Simulation summary

Ca₄SnGeSe₆ in C2/m / HSE / average nearest-neighbor distance at the 6-coordinate Se site 2.961 Å
NdSiO in C2/m / HSE (remark: not the ground state) / net magnetization 0.0 μB per atom
Fe₂Pt₃Pd₂ in C2/m, parallel (FM) spin order / GGA-PBEsol / net magnetization 1.0 μB per atom
MgHf2Ni9 in P4/mmm, +0.8% biaxial strain in the (001) plane / BEEF-vdW / net magnetization 0.1 μB per atom
Rh4CuAl5 in P4/mmm, +2.4% biaxial strain in the (001) plane, other dimensions held / r²SCAN (remark: doubtful) / density of states N(E) averaged over approximately E_F ± 0.2 eV 0.289 states/eV per atom
Mo₂CdC in R3m / r²SCAN / D_calc 9.084 g/cm³ / ⟨d_NN⟩ 2.330 Å / unit-cell edge length a 3.047 Å / c-axis lattice parameter 21.58 Å / average nearest-neighbor distance at the 13-coordinate Cd site 3.070 Å
IrCo₃Ni₃ in R3m / r²SCAN / mean atomic volume 11 Å³/atom
Bi₃AsS₃ in P2₁/m / r²SCAN / Voigt–Reuss–Hill shear modulus 14.17 GPa / Young's modulus (Voigt–Reuss–Hill average) 35.96 GPa / Poisson's ratio (Voigt–Reuss–Hill average) 0.269 / longitudinal wave speed c_L in a polycrystal 2.582 km s⁻¹ / S-wave velocity of the polycrystalline material 1.451 km s⁻¹